First-principles data

C<sub>8</sub>H<sub>7</sub>BrO<sub>2</sub> (No. 2) was studied in r2SCAN+D3(BJ) (remark: without LO-TO splitting), where its ω<sub>max</sub>(Γ) equals 3204 cm^-1.

Within DFT (r2SCAN), W4IrPt3 (Fmm2) (-1.6% uniaxial strain along [010]) is found to have a cell parameter a of 5.512 Å, a b-axis length of 8.817 Å, a lattice parameter c of 9.925 Å, a D<sub>calc</sub> of 20.83 g/cm^3, an avg. NN distance r<sub>NN</sub> of 2.727 Å and a shortest W–neighbor distance in the first coordination shell of 2.724 Å.

Within DFT (LDA), Al<sub>6</sub>CrHf (No. 123) is found to have a formation enthalpy of -0.3 eV per atom.

Within CHGNet 0.3.0 (machine-learned potential), RhRuSr<sub>2</sub>O<sub>6</sub> (No. 148) is found to have a lowest optical phonon frequency at Γ (imaginary shown as negative) of 74.02 cm^-1.